Calculated properties

triclinic ordered Ti₃Ta₂.₅Nb₀.₅N₇ (P1) by r²SCAN -> net magnetic moment 0.0 μB/atom
AuSb2 (Pa-3) by r²SCAN -> net magnetic moment 0.0 μB/atom
Re3TcRu2B9 (P3m1) by r²SCAN -> net magnetic moment 0.0 μB/atom
SrCa5O6 (C2/m) by PBE0 -> net magnetic moment 0.0 μB/atom
rhombohedral Li₂Ca₂Cu₃Zn₁₂ (R-3m) by r²SCAN -> net magnetic moment 0.0 μB/atom
rhombohedral Hf₆NbN₇ (R-3) by r²SCAN -> net magnetic moment 0.0 μB/atom
monoclinic NH₄In₈(PH₄)I₁₀ (Pm) by r2SCAN+rVV10 -> net magnetic moment 0.0 μB/atom
monoclinic AgIn(SeO₄)₂ (C2/m) by r²SCAN -> net magnetic moment 0.0 μB/atom
tetragonal RbSnGeSbTe (P4₂) by HSE -> net magnetic moment 0.0 μB/atom
cubic magnesium dioxide (MgO₂) (Pa-3) by HSE -> net magnetic moment 0.0 μB/atom
Lu2ZrN3 (I4/mmm) by r²SCAN -> net magnetic moment 0.0 μB/atom
tetragonal LiNb₂Zn (P4/nmm) by GGA-PBEsol -> net magnetic moment 0.0 μB/atom
tetragonal HgAl₂SiSb₄ (I-4) by r²SCAN -> net magnetic moment 0.0 μB/atom
rhombohedral NaSbTeSe (R3m) by r2SCAN+rVV10 -> net magnetic moment 0.0 μB/atom
orthorhombic Bi₂NiO₆ (Pbcn) by r²SCAN -> net magnetic moment 0.0 μB/atom
cubic Ca₄MgRu (F-43m) by r²SCAN -> net magnetic moment 0.0 μB/atom
Ge4Se3S (R3m) by r2SCAN+rVV10 -> net magnetic moment 0.0 μB/atom
rhombohedral BiAsO₃ (R3c) by PBE0 -> net magnetic moment 0.0 μB/atom
rhombohedral In₅Se₂S₄ (R-3m) by r2SCAN+rVV10 -> net magnetic moment 0.0 μB/atom
orthorhombic IrV₃O₈ (Pmmm) by r2SCAN+U (remark: the magnetic order is undecided) -> net magnetic moment 0.3 μB/atom
orthorhombic CaSc₂O₃ (Immm) by r²SCAN -> net magnetic moment 0.0 μB/atom
orthorhombic W₂SiS₆ (Aem2) by r2SCAN+rVV10 -> net magnetic moment 0.0 μB/atom
tetragonal Sr₇Ca₄W₂Re₂O₂₄ (I4₁/a) by r²SCAN -> net magnetic moment 0.0 μB/atom
monoclinic Pt₃GeO₈ (C2/m) by HSE -> net magnetic moment 0.0 μB/atom
cubic thallium indium selenide (TlInSe₂) (Fd-3m) by r²SCAN -> net magnetic moment 0.0 μB/atom
hexagonal praseodymium oxysulphide (Pr₂O₂S) (P6₃/mmc) by r2SCAN+rVV10 (remark: 4f moments left out) -> net magnetic moment 0.0 μB/atom
ThMgAsN (P4/nmm) by HSEsol -> net magnetic moment 0.0 μB/atom
tetragonal Be₂SnP₂Se (I-4m2) by r²SCAN -> net magnetic moment 0.0 μB/atom
L12 lanthanum tristannide by r2SCAN+rVV10 -> net magnetic moment 0.0 μB/atom
rhombohedral Ag₃Au₃In (R3) by r²SCAN -> net magnetic moment 0.0 μB/atom
tetragonal lithium bisulfide (LiSH) (P4/nmm) by vdW-DF-cx -> net magnetic moment 0.0 μB/atom
Li2MgGa (P-43m) by r²SCAN -> net magnetic moment 0.0 μB/atom